DFT results

1. antiperovskite Co$_{4}$N, Sn substitutional on Co (Sn$_{Co}$) (12-fold site), 1 out of 32: DFT (PBEsol) DOS within ~0.4 eV of E$_{F}$ 1.187 states/eV per atom, spin polarization ratio near the Fermi energy -66.59 %, total magnetization of the cell 44.75 μ_B, highest spin moment of any atom 1.932 μ_B
2. Cu$_{2}$GeTe$_{3}$ (Fdd2), neutral Ge vacancy (V$_{Ge}$), simulation box of 24 atoms: DFT (PBEsol) DOS within ~0.4 eV of E$_{F}$ 0.468 states/eV per atom
3. ZrNi$_{2}$Si$_{2}$ (I4/mmm): HISS DOS within ~0.4 eV of E$_{F}$ 0.341 states/eV per atom
4. PuRu$_{2}$Si$_{2}$ (I4/mmm), Hf substitutional on Pu (Hf$_{Pu}$), 1 out of 5: DFT-LDA DOS within ~0.4 eV of E$_{F}$ 1.499 states/eV per atom, spin polarization ratio near the Fermi energy 63.58 %, total magnetization of the cell 19.72 μ_B, highest spin moment of any atom 4.733 μ_B
5. Y4Sb3 (I-43d): DFT (r2SCAN) DOS within ~0.4 eV of E$_{F}$ 0.880 states/eV per atom
6. Ti$_{2}$PdSi$_{2}$ (C2/m), neutral Si-on-Pd antisite (Si$_{Pd}$), simulation box of 30 atoms: DFT (r2SCAN) DOS within ~0.4 eV of E$_{F}$ 0.548 states/eV per atom
7. ZrTi2Al5 (I4/mmm), Ge substituting for Al (next to 8 Al and 4 Zr), 1 in 25: HISS DOS within ~0.4 eV of E$_{F}$ 0.332 states/eV per atom
8. YAg2Al (Fm-3m): r2SCAN+D3(BJ)+SOC (remark: doubtful: the k-mesh, or the interpolation on it, may be too coarse) DOS within ~0.4 eV of E$_{F}$ 0.432 states/eV per atom
9. ScCuZnAl (F-43m), neutral Sc-on-Cu antisite, 32-atom cell: DFT-LDA DOS within ~0.4 eV of E$_{F}$ 0.426 states/eV per atom
10. LaNi$_{4}$In$_{6}$ (I$\bar{4}$2m): r2SCAN+rVV10 DOS within ~0.4 eV of E$_{F}$ 0.407 states/eV per atom
11. Ca$_{3}$PdAl$_{3}$Ge$_{2}$ (P31m), Ga substitutional on Ge (Ga$_{Ge}$), 1 out of 6: DFT (r2SCAN) DOS within ~0.4 eV of E$_{F}$ 0.385 states/eV per atom
12. MoRu$_{7}$Co$_{2}$ (Cm): optPBE-vdW DOS within ~0.4 eV of E$_{F}$ 1.072 states/eV per atom
13. Mg$_{5}$Ag$_{5}$Zn$_{2}$ (C2/m), neutral Mg vacancy (V$_{Mg}$) (site 2 of 3), simulation box of 36 atoms: DFT (r2SCAN) DOS within ~0.4 eV of E$_{F}$ 0.296 states/eV per atom
14. α-SnO (P4/nmm), Hf substituting for Sn, 1 in 16: optB88-vdW DOS within ~0.4 eV of E$_{F}$ 0.117 states/eV per atom
15. Ca$_{8}$Sb$_{5}$Te (I$\bar{4}$), neutral Sb vacancy (V$_{Sb}$) (site 1 of 2), simulation box of 28 atoms: r2SCAN+SOC (remark: doubtful: the average over energy may be far from the value at the Fermi level itself, and can even change the other way) DOS within ~0.4 eV of E$_{F}$ 0.104 states/eV per atom
16. Sc$_{5}$SiS$_{4}$ (I4/m), Ni substitutional on Si (Ni$_{Si}$), 1 out of 4: r2SCAN+rVV10 DOS within ~0.4 eV of E$_{F}$ 0.390 states/eV per atom
17. rutile VO$_{2}$, Ti substitutional on vanadium (Ti$_{V}$), 1 out of 8: optB88-vdW DOS within ~0.4 eV of E$_{F}$ 0.489 states/eV per atom, spin polarization ratio near the Fermi energy 82.50 %, total magnetization of the cell 6.976 μ_B, highest spin moment of any atom 1.200 μ_B
18. ZrMnIn3 (P2/m): AM05 (remark: not the ground state) DOS within ~0.4 eV of E$_{F}$ 0.614 states/eV per atom, spin polarization ratio near the Fermi energy -13.51 %, highest spin moment of any atom 3.680 μ_B
19. AlB2-type ScB$_{2}$, K substitutional on Sc (K$_{Sc}$), 1 out of 8: hybrid DFT (HSE06) DOS within ~0.4 eV of E$_{F}$ 0.213 states/eV per atom
20. 2H-TaS$_{2}$, Sn substitutional on Ta (Sn$_{Ta}$), 1 out of 8: HSE06+D3(BJ) (remark: doubtful: the cells may differ in a second way, such as a distortion that only some of them made, so their differences needn't come from the stated change) DOS within ~0.4 eV of E$_{F}$ 0.313 states/eV per atom
21. SrAu$_{4}$Zn$_{6}$ (P$\bar{6}$m2), neutral Zn-on-Au antisite (Zn$_{Au}$) (8-fold site), simulation box of 33 atoms: r2SCAN+D3(BJ)-ATM DOS within ~0.4 eV of E$_{F}$ 0.350 states/eV per atom
22. TiAl2 (P63/mmc), neutral Ti vacancy, 36-atom cell: DFT (PBEsol) DOS within ~0.4 eV of E$_{F}$ 0.525 states/eV per atom
23. RhNiP (P4/nmm), Au substitutional on Ni (Au$_{Ni}$), 1 out of 8: AM05 DOS within ~0.4 eV of E$_{F}$ 0.257 states/eV per atom
24. MgTiAuAg (F$\bar{4}$3m), Ni substitutional on Ag (Ni$_{Ag}$), 1 out of 8: DFT (PBEsol) DOS within ~0.4 eV of E$_{F}$ 0.637 states/eV per atom
25. Rh$_{2}$Ga$_{2}$Ge (P$\bar{3}$m1), neutral H at an interstitial site (H$_{i}$), simulation box of 30 atoms: hybrid DFT (HSE06) DOS within ~0.4 eV of E$_{F}$ 0.324 states/eV per atom
26. VW$_{2}$Si$_{6}$ (C222), neutral vanadium vacancy (Vac$_{V}$), simulation box of 36 atoms: DFT (r2SCAN) DOS within ~0.4 eV of E$_{F}$ 0.282 states/eV per atom
27. Sc2TiInO (P4/mmm), V substituting for Ti, 1 in 6: DFT (r2SCAN) DOS within ~0.4 eV of E$_{F}$ 0.666 states/eV per atom, spin polarization ratio near the Fermi energy 16.82 %, total magnetization of the cell 11.32 μ_B, highest spin moment of any atom 2.139 μ_B
28. Pt$_{5}$S$_{2}$Se$_{6}$Te$_{2}$ (Cm), neutral Pt vacancy (V$_{Pt}$) (next to 4 Se and 2 Te), simulation box of 30 atoms: r2SCAN+D3(BJ) DOS within ~0.4 eV of E$_{F}$ 0.296 states/eV per atom
29. NbNiCuAl (F-43m), neutral Al-on-Nb antisite, 32-atom cell: DFT (PBEsol) DOS within ~0.4 eV of E$_{F}$ 0.477 states/eV per atom
30. SnS2 (Fm-3m): DFT (PBEsol) DOS within ~0.4 eV of E$_{F}$ 0.872 states/eV per atom
31. TaNb$_{4}$ (I4/m), Ti substitutional on Ta (Ti$_{Ta}$), 1 out of 5: DFT (r2SCAN) DOS within ~0.4 eV of E$_{F}$ 1.369 states/eV per atom
32. In7AsSb6 (R3m), neutral Sb vacancy (site 5 of 6), 42-atom cell: HISS DOS within ~0.4 eV of E$_{F}$ 0.080 states/eV per atom